DFT results

Within detailed balance with unit sticking on r2SCAN+rVV10//rev-vdW-DF2, adsorbed Al(CH₃)F₂ on Mo(110) (remark: the same calculation in rev-vdW-DF2 missed its lab check on binding energies; some starts fell apart, so it may be short-lived) is found to have a log10 of the desorption rate constant in s⁻¹ at 200 °C of -5.2, a log10 of the desorption rate constant in s⁻¹ at 300 °C of -1.4 and a log10 of the desorption rate constant in s⁻¹ at 400 °C of 1.3.

Within detailed balance with unit sticking on optB88-vdW//rev-vdW-DF2, adsorbed HCOOH on Rh(111) (remark: the same calculation in rev-vdW-DF2 missed its lab check on binding energies; some starts fell apart, so it may be short-lived) is found to have a log10 of the desorption rate constant in s⁻¹ at 200 °C of 8.6, a log10 of the desorption rate constant in s⁻¹ at 300 °C of 9.9 and a log10 of the desorption rate constant in s⁻¹ at 400 °C of 10.8.

CH₂CHCHCH₂* on Si-terminated t-MoSi₂(112) was studied in detailed balance with unit sticking on optB88-vdW//rev-vdW-DF2 (remark: the same calculation in rev-vdW-DF2 missed its lab check on binding energies), where its log10 of the desorption rate constant in s⁻¹ at 200 °C equals -5.1, its log10 of the desorption rate constant in s⁻¹ at 300 °C equals -1.1 and its log10 of the desorption rate constant in s⁻¹ at 400 °C equals 1.8.

SiCl₂ adsorbate on Mo₅Si₃(110), Si-terminated was studied in detailed balance with unit sticking on optB88-vdW//rev-vdW-DF2 (remark: the same calculation in rev-vdW-DF2 missed its lab check on binding energies), where its log10 of the desorption rate constant in s⁻¹ at 200 °C equals -9.4, its log10 of the desorption rate constant in s⁻¹ at 300 °C equals -4.9 and its log10 of the desorption rate constant in s⁻¹ at 400 °C equals -1.7.

adsorbed C₂H₄ on Ru(10-11) was studied in detailed balance with unit sticking on rev-vdW-DF2 (remark: this method missed its lab check on binding energies), where its log10 of the desorption rate constant in s⁻¹ at 200 °C equals -0.6, its log10 of the desorption rate constant in s⁻¹ at 300 °C equals 2.4 and its log10 of the desorption rate constant in s⁻¹ at 400 °C equals 4.5.

NHNH adsorbed on N/Ti-terminated TiN(100) was studied in detailed balance with unit sticking on RPBE//rev-vdW-DF2 (remark: the same calculation in rev-vdW-DF2 missed its lab check on binding energies), where its log10 of the desorption rate constant in s⁻¹ at 200 °C equals 3.8, its log10 of the desorption rate constant in s⁻¹ at 300 °C equals 6.0 and its log10 of the desorption rate constant in s⁻¹ at 400 °C equals 7.6.

Within detailed balance with unit sticking on optB88-vdW//rev-vdW-DF2, adsorbed AlF(CH₃CH(CH₂)CH₃)2 on the aluminum-terminated (110) surface of Al₃Ti (remark: the same calculation in rev-vdW-DF2 missed its lab check on binding energies; some starts fell apart, so it may be short-lived) is found to have a log10 of the desorption rate constant in s⁻¹ at 200 °C of 1.9, a log10 of the desorption rate constant in s⁻¹ at 300 °C of 4.8 and a log10 of the desorption rate constant in s⁻¹ at 400 °C of 6.8.

Within detailed balance with unit sticking on rev-vdW-DF2, Al(Me-amd)(CH₃)₂ on the Al/Rh-terminated RhAl(110) surface (Me-amd: N,N'-dimethylacetamidinate) (remark: this method missed its lab check on binding energies) is found to have a log10 of the desorption rate constant in s⁻¹ at 200 °C of 4.2, a log10 of the desorption rate constant in s⁻¹ at 300 °C of 7.1 and a log10 of the desorption rate constant in s⁻¹ at 400 °C of 9.2.

Within detailed balance with unit sticking on optB88-vdW//rev-vdW-DF2, TaBr₄_ad on N-term. ε-TaN(10-11) (remark: the same calculation in rev-vdW-DF2 missed its lab check on binding energies; some starts fell apart, so it may be short-lived) is found to have a log10 of the desorption rate constant in s⁻¹ at 200 °C of -38.6, a log10 of the desorption rate constant in s⁻¹ at 300 °C of -28.6 and a log10 of the desorption rate constant in s⁻¹ at 400 °C of -21.7.

SiBr₂ on the Si-terminated (021) facet of TiSi₂ in the C49 structure (axis convention a < c < b) was studied in detailed balance with unit sticking on optB88-vdW//rev-vdW-DF2 (remark: the same calculation in rev-vdW-DF2 missed its lab check on binding energies; some starts fell apart, so it may be short-lived), where its log10 of the desorption rate constant in s⁻¹ at 200 °C equals -4.6, its log10 of the desorption rate constant in s⁻¹ at 300 °C equals -0.9 and its log10 of the desorption rate constant in s⁻¹ at 400 °C equals 1.7.

adsorbed N₂O on W(110) was studied in detailed balance with unit sticking on optB88-vdW//rev-vdW-DF2 (remark: the same calculation in rev-vdW-DF2 missed its lab check on binding energies; some starts fell apart, so it may be short-lived), where its log10 of the desorption rate constant in s⁻¹ at 200 °C equals 8.0, its log10 of the desorption rate constant in s⁻¹ at 300 °C equals 9.2 and its log10 of the desorption rate constant in s⁻¹ at 400 °C equals 10.0.

Al(N(CH₃)₂)F₂ adsorbed at the Al/Ni-terminated (110) face of NiAl was studied in detailed balance with unit sticking on rev-vdW-DF2 (remark: this method missed its lab check on binding energies), where its log10 of the desorption rate constant in s⁻¹ at 200 °C equals -5.2, its log10 of the desorption rate constant in s⁻¹ at 300 °C equals -1.1 and its log10 of the desorption rate constant in s⁻¹ at 400 °C equals 1.7.